[r2SCAN+D3(BJ)] yttrium sulfide fluoride (YSF) (Pnma): lowest zone-centre optic mode frequency (negative when imaginary) = 35.84 cm⁻¹, one-third of the trace of the high-frequency dielectric tensor = 4.186, orientationally averaged refractive index in the long-wavelength limit = 2.046